Experiment gives unstrained Ti3Sn (P63/mmc) a density of 6 g/cm³. According to DFT (r2SCAN), Ti3Sn (space group Pm-3m) (-0.5% uniaxial strain along [111]) has a cell length a of 4.150 angstrom, a crystal density of 6.094 g/cm³, a nearest-neighbor distance averaged over all atoms of 2.929 angstrom, a d_min(Ti–first shell) of 2.929 angstrom, a longest Ti–neighbour distance in the first coordination sphere of 2.940 angstrom and a strain averaged over the two transverse directions of 0.093 %.

According to DFT (r2SCAN), InSc2YN (space group P4/mmm, No. 123) (+1.5% uniaxial strain along [110]) has a cell length a of 4.533 angstrom, a lattice parameter c of 4.737 angstrom, a crystal density of 5.250 g/cm³, a nearest-neighbor distance averaged over all atoms of 2.469 angstrom, a d_min(N–first shell) of 2.266 angstrom and a longest N–neighbour distance in the first coordination sphere of 2.368 angstrom.

According to r2SCAN+rVV10, RuAlCl6 (space group R-3m) (+1% uniaxial strain along [0001]) (remark: not the ground state) has a cell length a of 11.87 angstrom, a lattice parameter c of 5.970 angstrom, a crystal density of 2.331 g/cm³, a nearest-neighbor distance averaged over all atoms of 2.335 angstrom, a d_min(Cl–first shell) of 2.331 angstrom and a longest Cl–neighbour distance in the first coordination sphere of 2.363 angstrom.

As measured, unstrained Bi2Se3 (R-3m) has a density of 7.27 g/cm³ (solid at its melting point). As measured, unstrained Bi2Se3 (Sb2Te3 type, R-3m) has a = 4.14, c = 28.6 Å. According to r2SCAN+D3(BJ), rhombohedral Bi2Se3 (-3% uniaxial strain along [0001]) has a cell length a of 4.168 angstrom, a lattice parameter c of 28.39 angstrom, a crystal density of 7.636 g/cm³, a nearest-neighbor distance averaged over all atoms of 2.895 angstrom, a d_min(Bi–first shell) of 2.852 angstrom and a longest Bi–neighbour distance in the first coordination sphere of 3.069 angstrom.